DFT results

| formula | space group | method | result |
|---|---|---|---|
| K₂NaCaI₅ | Cmc2₁ | r2SCAN+rVV10 | volume per atom 40.2 Å^3/atom |
| Ir₅Al₆ | Immm | r²SCAN | reflectivity at 450 nm 44 %; reflectivity at 550 nm 53 %; reflectivity at 633 nm 50 %; reflectivity at 650 nm 49 % |